Calculated properties

[r2SCAN+rVV10//rev-vdW-DF2] the reaction 3 Mo(PF3)6(g) + 2 Si2Cl6(g) → Mo3Si(s) + 3 SiCl4(g) + 18 PF3(g) (remark: this method missed its lab check, putting depositions too far uphill): reaction energy from total electronic energies = 11.43 eV, free energy of reaction, ΔGr, at 200 °C and a partial pressure of 1 bar for each gas = -2.28 eV, free energy of reaction, ΔGr, at 300 °C and a partial pressure of 1 bar for each gas = -4.85 eV, free energy of reaction, ΔGr, at 400 °C and a partial pressure of 1 bar for each gas = -7.36 eV
[PBEsol on rescaled r2SCAN geometries] one additional O atom incorporated in an amorphous Al60Ti40 matrix, in one cell, at the most stable site, with nearby atoms Ti 1.95, Ti 1.99, Ti 2.08, Ti 2.14, Ti 2.20 Å away, without zero-point energy (remark: not checked against measurements; a learned potential made the glass): solution energy E_sol at the lowest-energy site (per atom, referenced to triplet O2 gas) = -5.02 eV
[PBE0-D3(BJ)//ωB97X-D3(BJ)] gas-phase dissociative ionization e⁻ + GaCpMe2 → GaMe2⁺ + Cp + 2 e⁻ (remark: not checked against measurements): 0 K thermochemical threshold energy = 8.80 eV
[r2SCAN with semicore states] amorphous In-Ga-Zn oxide (In:Ga:Zn = 1:1:4), O atom (bonded to 2 In, 1 Ga and 1 Zn at 1.83 to 2.55 Å), defect-free, quenched sample 3 (remark: such values missed their lab check; a learned potential made the glass): ¹⁷O quadrupolar coupling constant C_Q = 3.20 MHz
[rev-vdW-DF2] copper dialuminide (CuAl2) (space group I4/mcm, tetragonal), (001)-oriented surface, outer planes as cut: Al4/Cu2/Al4/Cu2 at depths of 0.0/1.2/2.4/3.7 Å, axes: 6.0 × 6.0 × 4.9 Å (remark: not checked against measurements): surface energy (at mid-range chemical potentials) = 1.1 J m⁻², surface energy (Al-poor limit) = 1.1 J m⁻², surface energy (Al-rich limit) = 1.0 J m⁻²
[ωB97M-V//ωB97X-D3(BJ)] gaseous HfH2Cl, name: chlorodihydridohafnium (remark: spin-contaminated): proportion of Hf 5d character in the extra electron's orbital in the optimised anion structure = 58 %, proportion of Hf 6s character in the extra electron's orbital in the optimised anion structure = 31 %, proportion of H 1s character in the extra electron's orbital in the optimised anion structure = 4 %, proportion of the added electron's orbital lying outside the occupied shells of the free atoms at the optimized anion geometry = 6 %, r_rms of the extra electron's orbital in the relaxed anion = 2.0 Å
[r2SCAN+rVV10] clean cobalt (0001) surface, reaction [C6H5N]H* + Hf(NMe2)4 → [C6H5N]Hf(NMe2)3* + HNMe2 (Hf(NMe2)4 = tetrakis(dimethylamido)hafnium) at a full inhibitor layer of aniline (bound by aniline → C6H6N* + ½ H2; 2.0 per nm²), less one molecule per cell,, 1.47 nm² supercell (remark: not checked against measurements): apparent barrier (transition state vs. separated reactants) = -0.82 eV, Ea from the adsorbed state = 0.44 eV, reaction energy from the separated reactants to the adsorbed products = -1.71 eV, overall energy change of reaction from isolated reactants to isolated products = -1.11 eV
[B2GP-PLYP-D3(BJ)//ωB97X-D3(BJ)] the gas-phase dissociative ionization e⁻ + Mg(OEt) → Mg + OEt⁺ (rearranged) + 2 e⁻ (remark: not checked against measurements): 0 K thermochemical threshold energy = 8.83 eV